First-principles data

| compound | symmetry | functional | result |
|---|---|---|---|
| Ta2MoPd | P4/mmm | r²SCAN | atomic volume 16.6 A^3/atom |
| Zr3Ag2Ga4 | C2/m | r²SCAN | atomic volume 18.1 A^3/atom |
| La4GeBiS2 | P2/m | r²SCAN+rVV10 | electric field gradient Vzz at Ge 1.10 ×10²¹ V/m²; ηQ(Ge) 0.53; magnitude of CQ(Ge) 5.21 MHz; highest pure quadrupole resonance frequency of germanium 0.848 MHz; electric field gradient Vzz at Bi 4.99 ×10²¹ V/m²; ηQ(Bi) 0.94 |
| HfFeCoB2 | I-4m2 | r²SCAN | G-modulus 146 GPa; tensile modulus 357 GPa; Poisson ratio 0.23; density 10.1 g cm⁻³; K 217 GPa; universal anisotropy index A^U 0.47 |
| Eu3Rh4Pb13 | Pm-3n | r²SCAN | net magnetic moment μ 0.35 μB per atom |
| Cu2ZnZrS4 | I-42m | r²SCAN | Bader volume averaged over Cu sites 13.9 Å^3; Bader volume averaged over Zn sites 13.0 Å^3; Bader volume averaged over Zr sites 15.2 Å^3; Bader volume averaged over S sites 25.7 Å^3 |
| KAgUS3 | Cmcm | r²SCAN+rVV10 | effective electron mass in the c direction 1.2 m0; electron effective mass me* along the a direction 4.4 m0 |
| RbKRh2O4 | P-6m2 | r²SCAN | in-plane electron effective mass m*ab 1.8 m0; effective electron mass in the c direction 2.9 m0 |
| ZrIrIn | Pnma | r²SCAN | Bader volume averaged over Zr sites 14.6 Å^3; Bader volume averaged over Ir sites 25.9 Å^3; Bader volume averaged over In sites 18.5 Å^3 |
| TlUCl4 | C2/c | r²SCAN+U shifted to the HSE06 gap | threshold energy for direct absorption of 10 per micrometer 0.84 eV; ideal solar cell efficiency η (thickness L = 0.5 μm, direct absorption) 24.3 % |
| RbNbMoO6 | P3 | r²SCAN | calculated Eg^dir 3.67 eV |
| BaPdGe2 | Cmcm | r²SCAN | color coordinate L* 72; color coordinate a* 3; b* value 6; CIELAB chroma C* 7 |